Relaxed structures from a DFT study of P on Ga's site at the Ga core of the 90° Shockley partial in GaAs (F-43m)

They can include metastable forms and reference structures, such as a clean host or a free molecule. Learned potentials proposed many of the starting structures, and made any amorphous part.

The defect in the dipole's cell (As288Ga287P), relaxed in r2SCAN:
576
Lattice="19.6274 -19.6999 0.0151 21.968 19.6999 -0.0305 0 0 16.0337" pbc="T T T"
As 20.43 -16.825 0.013
Ga 22.718 -15.992 0.015
As 15.672 -13.54 0.009
As 22.615 -13.535 0.012
Ga 17.99 -12.713 0.013
As 10.979 -10.258 0.017
As 17.964 -10.25 0.01
As 24.87 -10.227 0.005
Ga 20.282 -9.432 0.011
As 20.323 -6.973 0.013
As 27.198 -6.98 0.008
Ga 29.507 -6.196 0.026
Ga 8.596 -6.121 0.016
Ga 15.698 -6.148 0.003
Ga 22.642 -6.146 0.013
As 8.501 -3.658 0.019
As 15.83 -3.687 -0.001
As 22.769 -3.688 0.015
As 29.56 -3.748 0.02
Ga 3.808 -2.867 0.013
Ga 18.195 -2.875 0.013
Ga 25.097 -2.86 0.017
As 18.544 -0.428 0.014
Ga 1.104 0.415 0.022
Ga 20.876 0.415 0.015
As 35.435 2.809 -0.012
As 7.662 2.878 0.016
As 21.147 2.867 0.007
Ga 23.487 3.703 0.01
Ga 37.741 3.697 -0.016
As 30.599 6.108 0.009
As 16.728 6.207 -0.006
As 23.59 6.16 0.005
Ga 32.938 6.947 -0.006
Ga 19.036 7.008 0.001
Ga 25.925 6.971 0.009
As 12.14 9.398 0.013
As 19.027 9.446 0
As 25.951 9.435 0
Ga 14.442 10.187 0.001
Ga 21.33 10.272 -0.005
Ga 28.277 10.257 0.006
As 14.419 12.607 0.027
As 21.282 12.722 -0.014
As 28.248 12.725 -0.008
Ga 23.585 13.545 -0.014
As 23.473 15.999 -0.025
As 3.448 -0.416 0.081
Ga 7.902 0.392 0.071
As 14.34 3.018 0.05
Ga 30.592 3.622 0.052
Ga 16.677 3.793 0.052
Ga 31.879 -3.031 0.158
Ga 13.889 0.58 0.296
As 32.407 -0.637 0.548
Ga 11.656 0.58 1.307
As 34.694 -0.617 1.742
Ga 12.172 -6.068 1.945
As 12.233 -3.578 1.856
As 11.051 2.973 1.901
As 16.972 -16.824 2.01
Ga 19.273 -15.987 2.017
As 19.163 -13.533 2.015
As 26.032 -13.495 1.995
Ga 14.46 -12.757 2.015
Ga 21.465 -12.708 2.014
As 14.462 -10.268 2.009
As 21.436 -10.253 2.013
As 28.294 -10.239 1.996
Ga 30.597 -9.484 2.012
Ga 9.816 -9.402 2.027
Ga 16.794 -9.437 2.017
Ga 23.736 -9.417 2.015
As 30.599 -7.064 2.027
As 16.838 -6.965 2.023
As 23.775 -6.968 2.016
As 9.824 -6.905 2.015
Ga 19.177 -6.154 2.02
Ga 26.081 -6.147 2.014
As 5.02 -3.672 2.026
As 19.312 -3.693 2.028
As 26.189 -3.697 2.021
Ga 35.091 -3.032 1.983
Ga 21.657 -2.857 2.022
Ga 28.508 -2.905 2.039
Ga 14.676 -2.844 1.984
As 28.789 -0.455 2.028
As 22 -0.412 2.014
Ga 17.517 0.396 2.043
Ga 24.381 0.415 1.995
Ga 39.273 0.42 1.974
As 4.241 2.874 2.004
As 17.743 2.859 2.016
As 24.645 2.868 2.005
Ga 34.131 3.547 1.993
Ga 20.053 3.706 2.015
Ga 27.027 3.651 2.023
Ga 6.486 3.769 1.968
P 13.232 3.825 1.97
As 27.094 6.128 2.006
As 34.096 6.059 1.988
As 13.269 6.175 1.995
As 20.141 6.159 2.007
Ga 29.443 6.933 2.032
Ga 8.675 7.04 1.951
Ga 15.627 6.969 2.012
Ga 22.456 6.991 2.009
As 15.561 9.399 2.021
As 22.477 9.447 2.001
As 29.462 9.425 2.008
Ga 17.867 10.233 2.004
Ga 24.795 10.272 2.001
As 17.822 12.679 1.998
As 24.761 12.732 1.994
Ga 20.111 13.52 1.99
Ga 27.079 13.565 1.999
As 20.001 15.971 1.976
Ga 22.279 16.812 1.977
As 21.962 19.27 1.982
Ga 32.906 -6.344 2.06
As 32.875 -3.952 2.146
Ga 7.337 -2.801 2.064
As 15.227 -0.425 2.059
Ga 4.639 0.423 2.07
As 31.69 2.769 2.08
As 7.025 -0.345 2.211
Ga 31.066 0.367 2.3
As 11.711 -0.37 3.628
Ga 11.16 -2.781 3.909
As 38.102 -0.431 3.925
Ga 35.686 0.361 3.88
As 14.263 2.895 3.903
As 20.439 -16.822 4.018
Ga 22.727 -15.987 4.024
As 15.665 -13.558 4.014
As 22.616 -13.535 4.018
Ga 17.983 -12.724 4.017
Ga 24.9 -12.697 4.016
As 10.978 -10.274 4.024
As 17.965 -10.261 4.017
As 24.87 -10.251 4.016
Ga 13.297 -9.401 4.005
Ga 20.283 -9.438 4.018
Ga 27.16 -9.429 4.008
As 20.329 -6.98 4.019
As 27.182 -6.996 4.019
As 13.318 -6.906 3.985
Ga 29.484 -6.217 4.028
Ga 15.673 -6.12 4.025
Ga 22.645 -6.143 4.02
Ga 8.667 -6.017 4.027
As 36.229 -3.759 4.016
As 22.779 -3.691 4.021
As 15.774 -3.648 4.037
As 8.685 -3.505 4.031
Ga 3.78 -2.879 4.018
Ga 18.16 -2.86 4.025
Ga 25.104 -2.856 4.035
As 3.44 -0.422 4.021
As 25.434 -0.417 4.029
Ga 14.011 0.331 4.006
Ga 1.12 0.42 3.996
Ga 20.875 0.414 4.033
As 28.155 2.816 4.048
As 35.39 2.819 3.984
As 21.16 2.867 4.016
As 7.604 2.996 3.974
Ga 16.617 3.728 3.976
Ga 23.503 3.698 4.014
Ga 37.719 3.676 3.976
Ga 9.868 3.856 3.986
As 16.7 6.161 4.028
As 23.603 6.162 4.007
As 9.823 6.265 3.952
Ga 32.936 6.925 4.004
Ga 12.112 7.004 4.047
Ga 19.014 6.98 4.011
Ga 25.938 6.982 4.006
As 12.141 9.428 3.992
As 19.015 9.423 4.006
As 25.972 9.454 4.001
Ga 14.445 10.206 4.04
Ga 21.318 10.258 4.004
Ga 28.304 10.292 4.006
As 21.272 12.709 3.996
As 28.303 12.779 3.997
Ga 16.683 13.498 4.006
Ga 23.573 13.534 3.994
As 23.454 15.986 3.984
Ga 18.847 16.823 3.972
As 29.507 -3.793 4.059
Ga 31.774 -2.985 4.119
As 32.281 -0.651 4.071
As 18.522 -0.414 4.086
Ga 27.806 0.351 4.141
Ga 30.564 3.584 4.104
As 30.596 6.082 4.057
As 14.419 12.624 4.058
Ga 8.054 0.598 4.296
Ga 10.283 0.588 5.346
Ga 39.259 0.409 5.936
As 10.935 2.911 5.928
As 16.952 -16.832 6.013
Ga 19.26 -15.998 6.02
As 19.156 -13.539 6.023
As 26.038 -13.498 6.028
Ga 14.485 -12.726 6.016
Ga 21.46 -12.714 6.024
As 21.431 -10.257 6.024
As 14.474 -10.25 6.006
As 28.307 -10.237 6.006
Ga 30.612 -9.471 6.021
Ga 9.815 -9.406 6.027
Ga 16.803 -9.432 6.018
Ga 23.731 -9.419 6.018
As 16.846 -6.968 6.015
As 23.77 -6.971 6.025
As 30.611 -7.043 6.028
As 9.823 -6.909 6.028
Ga 19.181 -6.156 6.019
Ga 12.166 -6.061 6.006
Ga 26.077 -6.146 6.024
As 4.996 -3.703 6.013
As 19.311 -3.7 6.018
As 26.187 -3.706 6.039
As 12.215 -3.564 6.002
Ga 21.651 -2.867 6.019
Ga 35.088 -2.912 6.013
Ga 7.298 -2.817 6.018
Ga 14.62 -2.774 6.047
Ga 28.471 -2.805 6.042
As 29.08 -0.462 6.048
As 34.826 -0.466 5.98
As 21.973 -0.42 6.027
Ga 24.3 0.422 6.013
As 4.248 2.882 6.008
As 17.664 2.864 6.004
As 24.623 2.873 6.023
Ga 34.19 3.629 6.025
Ga 20.005 3.69 6.001
Ga 26.992 3.691 6.027
Ga 6.513 3.762 6.016
Ga 13.191 3.755 5.986
As 20.129 6.147 6.015
As 34.136 6.113 6.007
As 13.267 6.183 6.01
As 27.077 6.156 6.019
Ga 8.687 7.034 5.988
Ga 15.569 6.981 6.034
Ga 22.448 6.976 6.009
Ga 29.426 6.956 6.038
As 15.581 9.411 6.038
As 22.472 9.434 6.005
As 29.456 9.439 6.017
Ga 17.878 10.236 6.011
Ga 24.789 10.255 6.004
As 17.838 12.675 5.999
As 24.751 12.715 5.996
Ga 20.117 13.534 5.998
Ga 27.066 13.542 5.995
As 20.005 15.987 5.983
Ga 22.285 16.826 5.988
As 21.988 19.286 5.975
Ga 32.903 -6.258 6.074
As 32.871 -3.839 6.118
As 6.742 -0.403 6.101
Ga 4.463 0.417 6.056
Ga 17.317 0.416 6.068
As 31.856 2.759 6.111
As 14.909 -0.299 6.184
Ga 32.4 0.32 6.266
As 10.188 -0.396 7.646
Ga 10.805 -2.788 7.916
Ga 27.74 0.353 7.872
Ga 35.966 0.385 7.904
Ga 9.86 3.785 7.946
As 20.436 -16.823 8.023
Ga 22.725 -15.991 8.024
As 15.673 -13.535 8.025
As 22.619 -13.535 8.026
Ga 17.99 -12.711 8.029
Ga 24.895 -12.671 8.021
As 10.972 -10.268 8.034
As 17.962 -10.248 8.029
As 24.876 -10.23 8.02
Ga 13.303 -9.427 8.012
Ga 20.28 -9.432 8.028
Ga 27.175 -9.417 8.013
As 20.316 -6.974 8.031
As 27.201 -6.979 8.023
As 13.345 -6.947 7.989
Ga 29.506 -6.191 8.033
Ga 8.591 -6.125 8.032
Ga 15.689 -6.135 8.015
Ga 22.633 -6.148 8.028
As 36.234 -3.794 7.994
As 8.497 -3.665 8.035
As 15.814 -3.669 8.009
As 22.748 -3.695 8.034
As 29.552 -3.749 8.034
Ga 3.809 -2.866 8.03
Ga 18.18 -2.869 8.021
Ga 25.066 -2.857 8.02
As 18.516 -0.422 8.02
As 25.376 -0.416 8.021
As 38.26 -0.439 7.989
Ga 1.116 0.418 8.041
Ga 20.843 0.42 8.009
As 28.13 2.813 8.02
As 35.44 2.816 8.014
As 7.628 2.88 8.004
As 21.123 2.87 8.015
As 14.36 3.001 7.994
Ga 23.469 3.7 8.017
Ga 37.744 3.705 8.001
Ga 16.641 3.76 8.022
As 30.589 6.071 8.034
As 9.836 6.215 7.968
As 16.72 6.189 8.027
As 23.584 6.158 8.02
Ga 32.923 6.933 8.006
Ga 12.125 7.005 8.009
Ga 19.017 7 8.019
Ga 25.918 6.973 8.023
As 12.134 9.427 8.002
As 19.03 9.442 8.016
As 25.947 9.435 8.015
Ga 14.432 10.223 8.039
Ga 21.329 10.269 8.01
Ga 28.275 10.253 8.021
As 21.284 12.72 8.002
As 28.244 12.72 8.007
Ga 16.692 13.474 8.002
Ga 23.586 13.544 8.002
As 23.476 15.998 7.991
Ga 18.853 16.798 7.996
As 3.456 -0.413 8.099
Ga 7.9 0.397 8.08
Ga 30.542 3.565 8.068
As 14.407 12.652 8.065
Ga 31.86 -3.03 8.186
Ga 13.867 0.623 8.289
As 32.374 -0.639 8.645
Ga 11.628 0.607 9.325
As 34.681 -0.613 9.729
As 12.231 -3.572 9.871
As 10.968 2.931 9.918
As 16.988 -16.817 10.023
Ga 19.29 -15.984 10.033
As 19.167 -13.531 10.03
As 26.039 -13.501 10.009
Ga 14.459 -12.754 10.029
Ga 21.468 -12.711 10.03
As 14.457 -10.266 10.025
As 21.436 -10.257 10.028
As 28.302 -10.248 10.009
Ga 30.61 -9.493 10.019
Ga 9.812 -9.401 10.041
Ga 16.788 -9.43 10.032
Ga 23.736 -9.426 10.029
As 30.607 -7.076 10.025
As 16.826 -6.955 10.038
As 23.767 -6.977 10.029
As 9.823 -6.904 10.031
Ga 26.072 -6.159 10.025
Ga 12.169 -6.06 9.961
Ga 19.166 -6.15 10.035
As 5.024 -3.67 10.042
As 19.286 -3.688 10.044
As 26.161 -3.71 10.024
Ga 35.098 -3.023 10.001
Ga 21.627 -2.858 10.034
Ga 28.472 -2.921 10.034
Ga 14.668 -2.81 10.001
As 28.708 -0.463 9.965
As 21.911 -0.407 10.039
Ga 24.253 0.43 10.007
Ga 39.304 0.431 9.996
As 4.236 2.873 10.019
As 17.709 2.865 10.025
As 24.604 2.874 10.029
Ga 34.139 3.556 10.009
Ga 20.017 3.699 10.029
Ga 26.993 3.668 10.025
Ga 6.482 3.761 9.981
Ga 13.202 3.831 9.985
As 27.079 6.139 10.028
As 34.09 6.063 10.004
As 13.275 6.244 10.016
As 20.132 6.154 10.022
Ga 29.434 6.927 10.042
Ga 8.69 7.027 9.966
Ga 15.58 6.997 10.025
Ga 22.445 6.988 10.023
As 15.588 9.424 10.033
As 22.476 9.445 10.017
As 29.459 9.421 10.024
Ga 17.88 10.248 10.021
Ga 24.792 10.272 10.018
As 17.839 12.688 10.014
As 24.763 12.732 10.01
Ga 20.124 13.525 10.009
Ga 27.08 13.567 10.014
As 20.016 15.974 9.995
Ga 22.292 16.816 9.996
As 21.985 19.274 10.01
Ga 32.894 -6.297 10.114
Ga 7.341 -2.796 10.082
As 15.198 -0.395 10.074
Ga 4.647 0.425 10.088
Ga 17.49 0.409 10.055
As 31.688 2.744 10.119
As 32.854 -3.877 10.214
As 7.031 -0.34 10.225
Ga 30.982 0.361 10.387
As 11.748 -0.367 11.651
Ga 35.699 0.401 11.849
Ga 11.176 -2.761 11.93
As 38.091 -0.43 11.919
Ga 9.844 3.813 11.932
As 20.447 -16.822 12.04
Ga 22.737 -15.991 12.047
As 15.67 -13.547 12.028
As 22.613 -13.542 12.036
Ga 17.989 -12.719 12.03
Ga 24.898 -12.715 12.027
As 10.976 -10.268 12.039
As 17.964 -10.257 12.029
As 24.861 -10.271 12.031
Ga 27.153 -9.465 12.018
Ga 13.297 -9.395 12.022
Ga 20.282 -9.438 12.031
As 20.321 -6.98 12.031
As 27.155 -7.039 12.029
As 13.316 -6.9 12.002
Ga 29.468 -6.334 12.034
Ga 15.668 -6.105 12.045
Ga 22.636 -6.15 12.03
Ga 8.669 -6.01 12.042
As 29.451 -3.924 12.025
As 36.239 -3.765 12.023
As 22.753 -3.696 12.031
As 8.693 -3.498 12.049
Ga 3.787 -2.877 12.036
Ga 18.147 -2.85 12.05
Ga 25.072 -2.871 12.025
As 3.454 -0.42 12.044
As 25.328 -0.419 12.021
Ga 1.136 0.423 12.022
Ga 27.643 0.384 11.958
As 28.136 2.819 12.049
As 35.414 2.847 11.993
As 14.285 2.871 11.99
As 21.125 2.874 12.044
As 7.571 2.999 12.012
Ga 16.58 3.689 12.02
Ga 23.47 3.707 12.035
Ga 37.748 3.691 11.987
As 16.691 6.136 12.02
As 9.84 6.24 11.959
As 23.593 6.168 12.027
Ga 32.933 6.933 12.017
Ga 12.125 7.033 12.002
Ga 18.994 6.968 12.023
Ga 25.929 6.99 12.026
As 12.131 9.449 12.026
As 19.019 9.415 12.019
As 25.969 9.46 12.02
Ga 14.444 10.199 12.041
Ga 21.319 10.253 12.021
Ga 28.302 10.297 12.019
As 21.278 12.705 12.013
As 28.304 12.783 12.012
Ga 16.693 13.489 12.02
Ga 23.578 13.533 12.012
As 23.462 15.986 12.003
Ga 18.854 16.819 11.985
As 15.76 -3.629 12.06
As 18.491 -0.403 12.112
Ga 14.039 0.396 12.061
Ga 20.836 0.422 12.073
Ga 30.567 3.591 12.12
As 30.591 6.085 12.074
As 14.429 12.618 12.073
Ga 31.668 -3.054 12.216
Ga 8.055 0.61 12.309
As 31.141 -0.65 12.711
Ga 10.294 0.587 13.337
As 28.872 -0.621 13.815
As 34.805 -0.484 13.893
Ga 39.242 0.414 13.946
As 10.931 2.917 13.913
As 16.956 -16.828 14.029
Ga 19.265 -15.998 14.038
As 19.154 -13.54 14.039
As 26.036 -13.5 14.049
Ga 14.5 -12.711 14.033
Ga 21.458 -12.719 14.04
As 21.425 -10.263 14.039
As 14.48 -10.239 14.022
As 28.304 -10.25 14.025
Ga 9.816 -9.402 14.044
Ga 16.809 -9.427 14.033
Ga 23.724 -9.434 14.031
As 16.849 -6.964 14.028
As 23.753 -6.987 14.037
As 9.824 -6.905 14.044
Ga 19.184 -6.153 14.037
Ga 26.059 -6.19 14.036
Ga 12.168 -6.06 14.027
As 5 -3.701 14.032
As 19.313 -3.697 14.035
As 26.127 -3.747 14.039
As 12.215 -3.563 14.027
Ga 28.433 -3.023 14.015
Ga 21.654 -2.865 14.042
Ga 35.079 -2.945 14.008
Ga 7.303 -2.816 14.032
Ga 24.302 0.433 14.046
As 4.251 2.881 14.045
As 24.615 2.88 14.037
Ga 26.981 3.69 14.029
Ga 34.228 3.674 14.038
Ga 13.185 3.755 13.968
As 20.127 6.149 14.03
As 34.15 6.143 14.019
As 13.266 6.182 13.992
As 27.077 6.156 14.033
Ga 8.687 7.022 13.966
Ga 15.573 6.969 14.014
Ga 22.446 6.979 14.031
As 15.587 9.395 14.036
As 22.472 9.435 14.026
As 29.455 9.449 14.031
Ga 17.88 10.231 14.02
Ga 24.79 10.258 14.025
As 17.844 12.671 14.014
As 24.753 12.716 14.016
Ga 20.122 13.533 14.011
Ga 27.069 13.543 14.012
As 20.01 15.987 13.996
Ga 22.289 16.827 14.002
As 21.976 19.285 13.983
Ga 30.611 -9.492 14.054
As 30.607 -7.066 14.064
Ga 32.904 -6.299 14.083
As 32.871 -3.875 14.139
Ga 14.619 -2.782 14.093
As 6.753 -0.401 14.121
As 21.977 -0.417 14.052
Ga 4.472 0.416 14.082
Ga 17.321 0.418 14.113
As 31.903 2.809 14.127
As 17.653 2.867 14.056
Ga 19.997 3.693 14.05
Ga 6.516 3.763 14.052
Ga 29.422 6.969 14.05
As 14.92 -0.308 14.223
Ga 32.563 0.415 14.366
As 10.196 -0.375 15.663
Ga 10.811 -2.781 15.94
Ga 35.905 0.359 15.897
Ga 9.885 3.81 15.907
Ga 24.891 -12.666 16.036
Ga 13.31 -9.425 16.031
Ga 27.17 -9.419 16.026
As 13.351 -6.947 16.008
As 36.229 -3.792 16.001
As 25.504 -0.419 15.984
As 38.221 -0.441 15.983
Ga 27.906 0.409 15.983
As 28.186 2.854 16.008
As 9.815 6.225 15.981
Ga 12.105 6.972 15.964
Ga 16.691 13.469 16.01
Ga 18.849 16.798 16.002
